DFT results

Q: What does HSE06 give for Zr3RhN in Cmcm?
A: The calculated band-gap energy is 0.00 eV.

Q: What does HISS give for phosphorus on the vanadium site (P(V)) in tetragonal zircon bismuth orthovanadate in I4_1/amd (25% P-doped)?
A: The calculated largest Eg near the Fermi energy is 4.694 eV and the calculated ε(lowest unoccupied) − ε(highest occupied) is 4.694 eV.

Q: What does LAK give for the (001) facet of K2MgH4 in I4/mmm (d_slab = 6.7 Å)?
A: The electron affinity is 0.46 eV.

Q: What does PBEsol give for Cd substituting for Hg in Cu2HgSnS4 in I-42m (1 in 4)?
A: The substitutional energy is -0.84 eV.

Task: estimate the PBEsol result for BeCd4SeS4 in P1.
Answer: effective mass of electrons 0.14 m₀

Q: What does HISS give for the (010) facet of HfSnGe2O8 in Imm2 (d_slab = 9.9 Å)?
A: The electron affinity is 4.51 eV.

Q: What does HSE06 give for Rb2CdCl2Br2 in I4/mmm?
A: The volume per atom is 34.1 Å³/atom.

Task: estimate the SevenNet-0 (machine-learned potential) result for LaYBi in I4/mmm.
Answer: polycrystalline shear modulus in the Voigt-Reuss-Hill approximation 19.34 GPa, VRH Young's modulus 51.73 GPa, single-crystal elastic constant C11 67.80 GPa, single-crystal elastic constant C12 46.28 GPa, single-crystal elastic constant C13 40.06 GPa and single-crystal elastic constant C33 91.02 GPa